Computed values

orthorhombic As2GeTi4Zr2 in Amm2, pressurized to 3 GPa by r2SCAN → longest Ti–neighbour distance in the first coordination sphere 3.159 angstrom, relative volume change -2.136 %
Ti2W3Ni in C2, at 8 GPa by r2SCAN → longest Ti–neighbour distance in the first coordination sphere 2.985 angstrom, relative volume change -3.457 %
monoclinic S4Se4Sn3Ti in Pm, uniaxial [010] strain of +1.5% by r2SCAN+rVV10 → longest Ti–neighbour distance in the first coordination sphere 2.662 angstrom, average transverse strain -0.412 %
orthorhombic PtTi5 in Cmmm, uniaxial [010] strain of +3% by r2SCAN → longest Ti–neighbour distance in the first coordination sphere 3.443 angstrom, average transverse strain -0.824 %
orthorhombic O8Sn3Ti in Immm, under biaxial strain of -2% in the (001) plane by HSE06 → longest Ti–neighbour distance in the first coordination sphere 1.955 angstrom, strain along the (001) plane normal 0.802 %
orthorhombic CoSiTi in Pnma by r2SCAN → longest Ti–neighbour distance in the first coordination sphere 3.226 angstrom
orthorhombic dialuminium titanium pentaoxide in Pnnm, pressurized to 10 GPa by r2SCAN → longest Ti–neighbour distance in the first coordination sphere 1.803 angstrom, relative volume change -5.721 %
TiSiO4 in Pmmm by PBEsol → longest Ti–neighbour distance in the first coordination sphere 1.994 angstrom